First-principles data

| Formula | Symmetry | Case | Functional | Remark | Result |
|---|---|---|---|---|---|
| slab model of the tetragonal ZrO2 (112) surface (P42/nmc, free-standing, 8 cation layers) | - | indexed on a 3.6 × 3.6 × 5.2 Å cell, with 1 × (O replaced by 2 F) on each face per 37 Å² cell | one-shot HSE06 on r2SCAN+rVV10 orbitals and geometries | not checked against measurements; it may have no barrier to the lower form; only metastable | γ_surf (mean of both faces, relative to the crystal and free HF and H2O at 0 K) 0.22 J/m2; energy above the monoclinic bulk (space group P21/c), with HF and H2O referenced to the free molecules at 0 K 161.0 meV per cation; ΔE per O → 2 F exchange vs. the bare slab (HF in, H2O out, negative if favorable) -3.191 eV; ionisation potential shift relative to the clean slab (measured from the bulk valence band maximum, averaged over the two faces) 2.54 eV |
| slab model of the tetragonal Hf0.5Zr0.5O2 (110) surface (P42/nmc, free-standing, 2 cation layers) | - | indexed on a 3.6 × 3.6 × 5.2 Å cell, Hf and Zr in alternate planes, with 2 H2O taken up on each face per 26 Å² cell | one-shot HSE06 on r2SCAN+rVV10 orbitals and geometries | the same calculation in r2SCAN+rVV10 missed its lab check | γ_surf (mean of both faces, relative to the crystal and free H2O at 0 K) -0.12 J/m2 |
| free-standing (111) slab of monoclinic (P21/c) HfO2 with 8 cation layers | - | bare | one-shot HSE06 on r2SCAN+rVV10 orbitals and geometries | not checked against measurements | γ_surf (mean of both faces) 1.35 J/m2; energy difference E − E_m (m: bulk monoclinic P21/c phase) 256.0 meV per cation |
| VSi2 | P6222, #180 | (10-12) facet, outer planes as cut: Si/Si2/Si/Si at depths of 0.0/0.4/0.9/1.2 Å | r2SCAN+rVV10//rev-vdW-DF2 | not checked against measurements | γ_surf (at mid-range chemical potentials) 2.48 J/m2 |
| Ru | P63/mmc, #194 | (10-12) facet, unreconstructed, terrace ending in a close pair of planes, vicinal to (10-11), lowest-energy edge termination in PBEsol, whose least coordinated atom is Ru with 7 neighbours | RPBE on rescaled PBEsol geometries | not checked against measurements | γ_surf 2.83 J/m2 |
| Ni2Si | Pnma | (011) surface, outer planes as cut: Si2/Si2/Ni2/Ni2 at depths of 0.0/0.9/1.1/1.9 Å, axes: 5.0 × 3.7 × 7.0 Å | r2SCAN+rVV10//rev-vdW-DF2 | not checked against measurements | γ_surf (at mid-range chemical potentials) 2.68 J/m2 |
| Ti5Si3 | P63/mcm, #193 | (10-10) facet, outer planes as cut: Ti2/Si2/Si2/Ti2 at depths of 0.0/0.4/1.8/2.1 Å | r2SCAN+rVV10//rev-vdW-DF2 | not checked against measurements | γ_surf (at mid-range chemical potentials) 3.27 J/m2 |
| CuAl2 | I4/mcm, #140 | (100) facet, outer planes as cut: Al2/Cu2/Al2/Al2 at depths of 0.0/1.0/1.9/3.0 Å, axes: 6.0 × 6.0 × 4.9 Å | rev-vdW-DF2 | not checked against measurements | γ_surf 1.46 J/m2 |
| a free-standing (001) film of 6 cation layers cut from θ (C2/m) Al2O3 | - | indexed on a 11.8 × 2.9 × 5.6 Å cell, 2×1 cell, with 2 HCl taken up on each face per 34 Å² cell | r2SCAN+rVV10 | not checked against measurements | γ_surf (mean of both faces, relative to the crystal and free HCl at 0 K) 0.06 J/m2; energy relative to bulk corundum (α phase, R-3c) and isolated HCl at 0 K 87.0 meV per cation; energy of the crystal that it was cut from relative to the bulk α (corundum, R-3c) phase 76.9 meV per cation; energy of adsorption on the initially bare film, per HCl (negative when energetically favoured) -2.848 eV |
| free-standing (100) film of 5 cation layers cut from body-centred tetragonal (P42/mnm) ZnO | - | indexed on a 5.5 × 5.5 × 3.3 Å cell, bare | r2SCAN+rVV10 | not checked against measurements | γ_surf (mean of both faces) 0.92 J/m2; relative energy (bulk P63mc wurtzite taken as zero) 282.5 meV per cation; energy of the crystal that it was cut from relative to the bulk wurtzite (P63mc) phase 76.7 meV per cation; absolute vacuum-level difference between the two surfaces 0.00 eV |
| IrSi | Pnma, #62 | (001) facet, outer planes as cut: Si/Ir/Ir/Si at depths of 0.0/0.9/1.4/2.3 Å, axes: 5.6 × 3.3 × 6.3 Å | rev-vdW-DF2 | not checked against measurements | γ_surf 2.35 J/m2 |
| substrate-free TiO2 film (tetragonal rutile, P42/mnm) with (110) orientation and 4 layers of cations | - | 2×1 cell, with 2 H2O taken up on each face per 38 Å² cell | LDA on r2SCAN+rVV10 geometries | the same calculation in r2SCAN+rVV10 missed its lab check | γ_surf (mean of both faces, relative to the crystal and free H2O at 0 K) -0.39 J/m2; energy of adsorption on the initially bare film, per H2O (negative when energetically favoured) -1.385 eV |